SnSi₇C₈ in R3m, under biaxial strain of +1% in the (0001) plane by GGA-PBE → CBM effective mass 0.45 m_0
In₄Se₃S in P3m1 by LDA → CBM effective mass 0.07 m_0
MgGeZnO₃ in P3m1 by GGA-PBE (remark: doubtful) → CBM effective mass 0.78 m_0
1:2 ordered perovskite barium calcium tantalate by LDA → CBM effective mass 0.58 m_0
La2PbSnO6 in I4/m by GGA-PBE → CBM effective mass 1.44 m_0
Ge₂Si₃ in R3m, under biaxial strain of +1% in the (0001) plane by GFN1-xTB (tight binding) → CBM effective mass 0.33 m_0
defect chalcopyrite mercury selenogallate, uniaxial strain ∥ [001]: -1.5% by LDA → CBM effective mass 0.10 m_0
potassium aurate(III) in Cmcm, uniaxial strain ∥ [001]: +2% by PBE+D3 (remark: doubtful: the k-points may have missed a band edge, or a crossing of bands) → CBM effective mass 1.20 m_0
SrGa₂As₂ (strontium gallium arsenide) in P2₁/c, under biaxial strain of -2% in the (001) plane by revPBE+D3(BJ) → CBM effective mass 0.30 m_0
lead(II) metasilicate in Pm3̄m, under biaxial strain of +1.6% in the (111) plane by WC → CBM effective mass 0.27 m_0
Al6MoO12 in R-3, +2.25% shear strain between [11-20] and [1-100] by r²SCAN (remark: doubtful) → CBM effective mass 6.68 m_0
HfSn₂GeO₈ in Pmmm by GGA-PBE → CBM effective mass 0.23 m_0
manganous bromide in C2/m by rVV10 (remark: doubtful) → CBM effective mass 1.95 m_0
In₃GaO₆ (indium gallium oxide) in R3, [112̄0]–[0001] shear strain: +3% by LDA → CBM effective mass 0.14 m_0
Ge₂ZrSiO₆ in Pmm2 by r²SCAN → CBM effective mass 0.38 m_0
Bi2Te2S, sheet by GGA-PBE → CBM effective mass 0.10 m_0
HfTi3O8 in Cmmm by r²SCAN (remark: doubtful) → CBM effective mass 0.94 m_0
2H-tungsten(IV) selenide in P6₃/mmc, biaxially strained by +1% in the (0001) plane, cell otherwise fixed by LDA → CBM effective mass 0.46 m_0
Sr₂TiSnO₆ (strontium titanium tin oxide) in P4/m, in the Sr₂HfSnO₆ lattice by GGA-PBEsol → CBM effective mass 0.42 m_0
MgCd3Zn3O7 in Cm, +1.6% uniaxial strain along [001], other dimensions held by GGA-PBE → CBM effective mass 0.09 m_0
SnSiO₄ in Imm2 by GGA-PBE → CBM effective mass 0.76 m_0
Mg₂TiGeO₆ in R3, uniaxial strain ∥ [0001]: -1.6% by LDA → CBM effective mass 1.28 m_0
HfZr₂SiO₈ in Amm2, in the HfZr₂TiO₈ lattice by GGA-PBEsol → CBM effective mass 0.72 m_0
KNiPS₄ in P4₂/mnm, under biaxial strain of +2% in the (001) plane by GGA-PBE → CBM effective mass 1.26 m_0
GeSc₂Se₂Te₂ in Imm2, -3.6% strain along [001], no Poisson relaxation by GGA-PBE → CBM effective mass 0.44 m_0
V₂Mo₂O₁₁ (vanadium molybdenum oxide) in R3̄m by PBE+D3(BJ) → CBM effective mass 0.65 m_0
Ti₂ZrS₆ (titanium zirconium sulfide) in P3̄m1 by r2SCAN+D3(BJ) → CBM effective mass 0.71 m_0
HfSSe in R3m, uniaxial strain ∥ [11̄00]: -1% by GGA-PBE (remark: doubtful: the gap is so narrow that the bands may be inverted) → CBM effective mass 0.26 m_0
Cd₄Zn₂Se₃Te₃ in Cm, uniaxial strain ∥ [010]: -3.6% by GLLB-SC → CBM effective mass 0.09 m_0
monoclinic indium digermanate by GGA-PBEsol → CBM effective mass 0.24 m_0
α-quartz SiO2 in P3221 by GLLB-SC → CBM effective mass 0.53 m_0 [experimental value: SiO2 (amorphous): electron mass 0.5 m_e (film, tunnelling effective mass, thermally grown thin oxide, Fowler-Nordheim tunnelling)]
2H-YCuO2 in P63/mmc, at 12 GPa by GGA-PBE (remark: doubtful) → CBM effective mass 0.76 m_0